Relaxed structures from a DFT study of these cases:
- bulk polar (Pca21) Hf0.5Zr0.5O2; ordered alloy, stress-free
- bulk bcc Mo; stress-free
- a shorted capacitor of polar (Pca21) Hf0.5Zr0.5O2 (001) between Mo(110) electrodes; 8 cation planes thick, ordered alloy, bcc Mo strained to fit the film, abrupt single-domain model

They can include metastable forms, forms that only their symmetry keeps from distorting, and reference structures, such as a clean host or a free molecule. Many lattices were held, and may come from another functional. Learned potentials proposed many of the starting structures, and made any amorphous part.

A periodic stack of film and electrode (1 H, 24 Hf, 55 Mo, 96 O and 24 Zr atoms), relaxed in r2SCAN+rVV10 with its third lattice vector free:
200
Lattice="5.2453 0 0 0.0046 15.1053 0 1.527 2.7718 31.6632" pbc="T T T"
Hf 5.146 5.005 0.026
O 0.829 1.581 0.586
O 3.439 5.999 0.634
O 3.429 11.039 0.652
O 0.802 11.621 0.738
O 3.512 0.986 0.781
O 0.869 6.584 0.823
O 1.458 3.955 1.073
O 4.048 8.594 1.133
O 1.408 9.07 1.15
O 4.092 3.616 1.19
O 4.048 13.626 1.164
O 1.407 14.112 1.163
Hf 0.203 2.568 2.395
Zr 2.782 5.011 2.42
Zr 2.807 10.048 2.415
Hf 0.2 12.69 2.437
Hf 0.194 7.689 2.457
Zr 2.828 15.015 2.468
O 1.95 1.624 3.145
O 4.582 0.953 3.232
O 4.545 6.009 3.181
O 1.925 6.667 3.229
O 4.572 11.031 3.204
O 1.954 11.719 3.189
O 1.192 3.972 3.649
O 3.838 3.64 3.689
O 3.861 8.67 3.699
O 1.23 9.041 3.712
O 3.891 13.678 3.724
O 1.24 14.059 3.718
Zr 2.493 2.624 4.949
Hf 5.097 4.974 4.944
Zr 2.481 7.667 4.991
Hf 5.094 10 4.976
Zr 2.492 12.687 4.993
Hf 5.114 15.026 4.992
O 3.35 0.923 5.694
O 0.734 1.609 5.709
O 3.355 5.958 5.695
O 0.717 6.652 5.72
O 3.355 10.991 5.714
O 0.724 11.685 5.715
O 4.069 3.606 6.23
O 1.426 3.991 6.215
O 4.059 8.636 6.253
O 1.411 9.03 6.254
O 4.063 13.676 6.26
O 1.425 14.055 6.251
Hf 5.448 2.626 7.469
Zr 2.814 4.991 7.496
Hf 5.441 7.667 7.512
Zr 2.812 10.004 7.528
Hf 5.437 12.676 7.492
Zr 2.803 15.07 7.511
O 4.583 0.938 8.237
O 1.954 1.674 8.205
O 4.583 5.968 8.228
O 1.953 6.689 8.213
O 4.576 11.004 8.247
O 1.942 11.711 8.23
O 3.891 3.598 8.779
O 1.227 3.998 8.781
O 3.879 8.635 8.792
O 1.235 9.032 8.794
O 3.852 13.66 8.784
O 1.207 14.051 8.772
Zr 2.505 2.685 10.03
Hf 5.104 5.017 10.046
Hf 5.023 14.904 10.016
Zr 2.468 7.668 10.067
Hf 5.088 9.999 10.051
Zr 2.432 12.681 10.07
H 5.115 2.253 10.35
O 0.589 1.677 10.66
O 3.307 5.907 10.696
O 0.686 6.707 10.739
O 3.323 10.973 10.737
O 3.277 16.009 10.659
O 0.681 11.718 10.782
O 4.09 3.563 11.306
O 1.397 3.986 11.329
O 4.036 8.637 11.329
O 1.387 9.06 11.326
O 3.983 13.639 11.333
O 1.346 14.127 11.295
Zr 2.814 5.013 12.603
Hf 5.435 7.704 12.6
Zr 2.807 10.023 12.593
Hf 5.439 12.736 12.608
Zr 2.804 15.105 12.595
Hf 5.437 2.715 12.722
O 1.984 1.765 13.12
O 4.623 16.017 13.143
O 4.612 5.954 13.192
O 1.987 6.776 13.165
O 1.963 11.765 13.261
O 4.555 11.051 13.35
O 1.262 14.121 13.816
O 3.893 3.616 13.873
O 1.268 4.104 13.891
O 3.891 8.668 13.865
O 1.249 9.099 13.874
O 3.924 13.701 13.866
Hf 5.045 5.039 15.141
Zr 2.427 7.656 15.118
Hf 5.064 10.002 15.144
Zr 2.528 12.729 15.107
Hf 5.082 15.104 15.075
Zr 2.425 2.712 15.175
O 5.847 1.796 15.499
O 3.26 16.004 15.527
O 3.22 5.899 15.591
O 5.859 6.789 15.679
O 0.805 11.689 15.806
O 3.48 11.12 15.981
O 1.39 14.12 16.279
O 3.955 3.618 16.422
O 1.247 4.142 16.438
O 3.932 8.655 16.391
O 1.327 9.058 16.461
O 4.01 13.733 16.476
Hf 5.548 12.787 17.515
Hf 5.4 2.704 17.605
Zr 2.79 15.236 17.558
Zr 2.798 4.891 17.703
Hf 5.349 7.772 17.673
Zr 2.768 9.941 17.689
O 2.081 2.022 17.791
O 4.694 15.961 17.922
O 4.201 6.222 18.067
O 1.545 6.452 18.413
O 1.838 11.611 18.363
O 1.281 14.155 18.717
Mo 2.107 2.387 19.985
Mo 6.042 10.452 20.033
Mo 1.407 7.796 20.138
Mo 3.137 11.928 20.145
Mo 4.844 16.066 20.078
Mo 4.431 3.67 20.172
Mo 1.516 5.048 20.162
Mo 4.104 6.413 20.182
Mo 3.781 9.13 20.165
Mo 5.371 13.268 20.34
Mo 2.542 14.669 20.339
Mo 5.943 2.978 22.265
Mo 3.06 4.362 22.297
Mo 5.481 5.75 22.302
Mo 2.626 7.11 22.317
Mo 5.043 8.474 22.31
Mo 2.167 9.865 22.286
Mo 4.564 11.195 22.308
Mo 1.671 12.544 22.326
Mo 4.033 13.97 22.35
Mo 1.146 15.387 22.311
Mo 3.537 16.747 22.277
Mo 2.123 2.323 24.464
Mo 4.502 3.681 24.478
Mo 1.647 5.03 24.486
Mo 4.052 6.413 24.491
Mo 1.213 7.803 24.487
Mo 3.584 9.158 24.509
Mo 5.964 10.515 24.5
Mo 3.107 11.891 24.495
Mo 5.482 13.273 24.498
Mo 2.589 14.656 24.488
Mo 4.97 16.055 24.47
Mo 4.027 13.954 26.639
Mo 6.449 15.348 26.638
Mo 3.569 16.707 26.633
Mo 5.926 3.002 26.676
Mo 3.081 4.376 26.688
Mo 5.472 5.701 26.697
Mo 2.591 7.064 26.656
Mo 4.976 8.446 26.689
Mo 2.152 9.883 26.722
Mo 4.517 11.231 26.707
Mo 1.639 12.583 26.72
Mo 3.666 9.113 28.72
Mo 4.963 15.929 28.679
Mo 2.226 17.449 28.684
Mo 6.479 7.791 28.774
Mo 5.433 13.367 28.765
Mo 4.549 3.572 28.921
Mo 1.492 4.895 28.948
Mo 3.981 6.295 28.87
Mo 5.941 10.414 28.946
Mo 3.092 12.074 28.895
Mo 2.533 14.641 28.887
O 2.9 7.746 30.142
O 5.689 6.479 30.271
O 4.936 11.956 30.268
O 2.254 16.223 30.401
O 4.855 17.095 30.438
O 2.178 11.109 30.488
Hf 6.607 17.767 31.545
Zr 4.133 5.309 31.618
Zr 3.991 10.428 31.562
Hf 6.621 12.779 31.589
Zr 3.97 15.482 31.567
